{"formula": "triclinic C₁₀H₁₇N₃O₅", "sg": "P1̄, #2", "xc": "r2SCAN+SOC", "spin-splitting energy ΔE (VB) [meV]": 0.00, "valence-band spin-splitting constant [eV Å]": 0.00, "spin splitting of the conduction band [meV]": 0.00, "conduction-band spin-splitting constant α [eV Å]": 0.00}
{"formula": "orthorhombic CsCdZnF₆", "sg": "Imma, #74", "xc": "r2SCAN", "Cs 5p orbital occupancy per atom": 6.0, "barycentre of the filled part of the Cs 5p band referenced to the Fermi energy [eV]": -5.08, "Cd 4d orbital occupancy per atom": 9.9, "barycentre of the filled part of the Cd 4d band referenced to the Fermi energy [eV]": -5.23, "Zn 3d orbital occupancy per atom": 9.7, "barycentre of the filled part of the Zn 3d band referenced to the Fermi energy [eV]": -4.39}
{"formula": "monoclinic Ba₂CrPaS₆", "sg": "P2₁/c, #14", "xc": "r2SCAN", "formation energy [eV/atom]": -1.9}
{"formula": "Y4PdTe", "sg": "Pnma", "xc": "r2SCAN", "Y 4d PDOS at E_F (states/eV/Y atom)": 0.72, "Pd 4d PDOS at E_F (states/eV/Pd atom)": 0.11, "Te 5s PDOS at E_F (states/eV/Te atom)": 0.010, "Te 5p PDOS at E_F (states/eV/Te atom)": 0.038}
{"formula": "monoclinic NbMnP", "sg": "P2₁/m, #11", "xc": "r2SCAN", "average volume of niobium atoms by Bader partitioning [Å³]": 13.5, "average volume of manganese atoms by Bader partitioning [Å³]": 10.7, "average volume of phosphorus atoms by Bader partitioning [Å³]": 16.3}
{"formula": "tetragonal ZrVAs", "sg": "I4/mmm, #139", "xc": "r2SCAN", "bulk elastic modulus [GPa]": 145}
{"formula": "monoclinic C₁₈H₁₄O", "sg": "P2₁, #4", "xc": "r2SCAN+rVV10", "energy separation between the two highest valence bands [eV]": 0.00}
{"formula": "triclinic C₁₆H₁₅NO₅S", "sg": "P1̄, #2", "xc": "r2SCAN+rVV10 shifted to the HSE06 gap", "long-wavelength limit of the optical refractive index n_∞": 1.76, "optical dielectric constant": 3.11, "refractive index at 589 nm": 1.82, "birefringence in the long-wavelength limit": 0.216, "Δn at 589 nm": 0.242, "Abbe number V_d": 18}
{"formula": "monoclinic SrAgSbS₃", "sg": "P2₁/m, #11", "xc": "r2SCAN+SOC", "spin-splitting energy ΔE (VB) [meV]": 0.00, "valence-band spin-splitting constant [eV Å]": 0.00, "spin splitting of the conduction band [meV]": 0.00, "conduction-band spin-splitting constant α [eV Å]": 0.00}
{"formula": "Ni2O(SO4)", "sg": "C2/m", "xc": "r2SCAN+U", "Ni 3d orbital occupancy per atom": 8.2, "occupied Ni 3d band centre relative to the VBM [eV]": -3.28, "S 3p orbital occupancy per atom": 1.2, "occupied S 3p band centre relative to the VBM [eV]": -8.01, "O 2p orbital occupancy per atom": 5.0, "occupied O 2p band centre relative to the VBM [eV]": -4.42}
{"formula": "C10H10CdCl2N2S2", "sg": "C2/c", "xc": "r2SCAN", "electronic band gap at the r2SCAN level without SOC [eV]": 2.61}
{"formula": "AgSnTe2", "sg": "R-3m", "xc": "r2SCAN+rVV10", "Ag 4d PDOS at E_F (states/eV/Ag atom)": 0.052, "Sn 5s PDOS at E_F (states/eV/Sn atom)": 0.17, "Sn 5p PDOS at E_F (states/eV/Sn atom)": 0.082, "Te 5s PDOS at E_F (states/eV/Te atom)": 0.011, "Te 5p PDOS at E_F (states/eV/Te atom)": 0.24}
{"formula": "orthorhombic NiZn₆", "sg": "Cmcm, #63", "xc": "r2SCAN", "reflectance at a wavelength of 450 nm [%]": 64, "reflectance at a wavelength of 550 nm [%]": 62, "reflectance at a wavelength of 633 nm [%]": 63, "reflectance at a wavelength of 650 nm [%]": 64}
{"formula": "monoclinic Ni₂PdBi₄", "sg": "C2/m, #12", "xc": "r2SCAN", "mean atomic volume [Å³/atom]": 23}
{"formula": "orthorhombic CaAg₃Ga₂", "sg": "Cmmm, #65", "xc": "r2SCAN", "formation energy [eV/atom]": -0.3}
{"formula": "BaY2GeN4", "sg": "Cmcm", "xc": "r2SCAN", "electronic band gap at the r2SCAN level without SOC [eV]": 1.22}